compound & symmetry & case & theory & remark & result \\
\hline
bixbyite In2O3 & Ia-3 & S on O's site, charge +3, spin 1/2, about C1 symmetry, nucleus: In with 4 O at 2.04 to 2.11 Å and 1 S at 2.51 Å, 2.51 Å from the atom with the most spin & r²SCAN on HSE06 geometries & this charge is never the stable one; the isotropic part lacks core polarization & isotropic ¹¹⁵In hyperfine coupling a -87.3 MHz; axial ¹¹⁵In hyperfine coupling b (A∥ = a + 2b) 12.6 MHz \\
a-SiO2 with a surface OH coverage of 4.1 per nm² & - & tricarbonyl(trimethylenemethane)ruthenium adsorbed on a full inhibitor layer of tris(dimethylamino)(methyl)silane (bound by SiMe(NMe2)3 + H* → SiC5H15N2* + C2H7N; 1.4 per nm²), less one molecule per cell,, slab cell with a surface area of 1.45 nm² & r²SCAN+rVV10 & one patch of a glass that a learned potential made; the slab has a lower form & shortest distance from the molecule's Ru to the surface's H 2.77 Å; height of the precursor's Ru above the undisturbed layer's top heavy atom -0.4 Å; net Bader charge of the adsorbed molecule 0.03 e \\
gaseous IrBr & - & name: iridium monobromide & B2GP-PLYP-D3(BJ)//ωB97X-D3(BJ) & the singlet is spin-contaminated, so the true gap is probably about twice this & electronic energy of the singlet relative to the triplet 0.38 eV \\
aqueous-phase [Zn(NH2OH)(OH)(H2O)4]+ & - & octahedral, singlet, ligand bound by 1 amine N, protonated at O on N; ligand, in any protonation state: hydroxylamine & ωB97M-V/SMD//B3LYP-D4 with no outer waters & - & intrinsic atomic orbital charge on Zn 1.55 e; intrinsic atomic orbital charge on the NH2OH ligand -0.05 e; mean intrinsic atomic orbital charge per water ligand 0.06 e; intrinsic atomic orbital charge on the hydroxide ligand -0.73 e; intrinsic atomic orbital charge on the most positive H 0.430 e \\
amorphous InGaZnO4 of low density (5.24 g/cm³) & - & O atom (bonded to 1 In, 1 Ga and 1 Zn; 2.66 Å from the defect) at an O vacancy holding one H (charge -1; as H on metal; the missing O was bonded to 2 Ga and 2 Zn; nearest metals Ga at 1.8 Å, Zn at 2.5 Å, Ga at 2.9 Å, In at 3.3 Å and Zn at 3.5 Å) & DFT (r2SCAN) & such values missed their lab check; a learned potential made the glass; it may ionize in a larger cell; metals trap two of the electrons, and in HSE06 such forms are almost never as stable as charge +1; includes a lasting rearrangement of the glass & quadrupole coupling C_Q of ¹⁷O 5.29 MHz; field-gradient asymmetry η 0.37 \\
gas-phase reaction Al(N(CH3)2)2(iPr-amd) → Al(CH3CH(CH2)NC(CH3)NCH(CH3)CH3)(N(CH3)2) + HN(CH3)2 & - & iPr-amd: N,N'-diisopropylacetamidinate & PBE0-D3(BJ) & the same calculation in ωB97M-V missed its lab check on main-group barriers; the saddle lies below the separated products & activation enthalpy at 298 K (one step) 203.5 kJ/mol; activation entropy at 298 K and 1 bar (one step) -18 J/(mol K) \\
gas-phase dissociative ionization e⁻ + AlMe(SH) → AlMe⁺ + SH + 2 e⁻ & - & - & PBE0-D3(BJ)//ωB97X-D3(BJ) & not checked against measurements & thermochemical threshold energy at 0 K 10.35 eV \\
amorphous oxide with a metal composition of In:Ga:Zn = 1:3:6 & - & In atom (neighbours O at 2.06, 2.07, 2.13, 2.28 and 2.62 Å; nearest metal Zn at 3.10 Å; 2.89 Å from the defect) at interstitial H (charge +1; as a hydroxyl; nearest metals Zn at 2.4 Å, Zn at 2.5 Å, Zn at 2.7 Å, Ga at 2.9 Å and In at 2.9 Å) & HSE06 on r²SCAN geometries & such values missed their lab check, which had only other elements; a learned potential made the glass; the sign means little, as η is near 1 & quadrupole coupling C_Q of ¹¹⁵In -381 MHz; field-gradient asymmetry η 0.91 \\